Calculated properties

At the ωB97M-V//ωB97X-D3(BJ) level, the gas-phase dissociative electron attachment e⁻ + 2-C5F8 → CF3CF2CCCF2 + F⁻ (parent molecule: octafluoro-2-pentyne) (remark: not checked against measurements) shows a thermodynamic threshold energy at 0 K of 1.54 eV.
At the ωB97M-V//ωB97X-D3(BJ) level, the gas-phase dissociative ionization e⁻ + InCpMe → InCp⁺ + CH3 + 2 e⁻ (remark: not checked against measurements) shows a thermodynamic threshold energy at 0 K of 8.02 eV.
According to ωB97M-V//ωB97X-D3(BJ), the gas-phase dissociative ionization e⁻ + i-C3F7I → CF3CFICF2 + F⁺ + 2 e⁻ (parent molecule: heptafluoro-2-iodopropane) has a thermodynamic threshold energy at 0 K of 22.63 eV.
According to PBE0-D3(BJ)//ωB97X-D3(BJ), the gas-phase dissociative electron attachment e⁻ + Ru(CO)3(NMe3) → Ru(CO)2(NMe3)⁻ + CO (remark: not checked against measurements) has a thermodynamic threshold energy at 0 K of 1.22 eV.
At the CCSD(T)//ωB97X-D3(BJ) level, the gas-phase dissociative electron attachment e⁻ + S(OH)(OEt) → S(OEt) + OH⁻ (remark: not checked against measurements) shows a thermodynamic threshold energy at 0 K of 1.32 eV.
According to PBE0-D3(BJ)//ωB97X-D3(BJ), the process SbH2(SH)(g) + e⁻ → SbH(SH)(g) + H⁺(g) + 2e⁻ (remark: not checked against measurements) has a thermodynamic threshold energy at 0 K of 16.20 eV.
According to ωB97M-V//ωB97X-D3(BJ), the gas-phase ion-pair formation e⁻ + InCl(PH3) → In(PH3)⁺ + Cl⁻ + e⁻ (remark: not checked against measurements) has a thermodynamic threshold energy at 0 K of 6.12 eV.
At the PBE0-D3(BJ)//ωB97X-D3(BJ) level, the gas-phase dissociative ionization e⁻ + W(NtBu)2 → W(NtBu) + NtBu⁺ (rearranged) + 2 e⁻ (remark: not checked against measurements) shows a thermodynamic threshold energy at 0 K of 11.24 eV.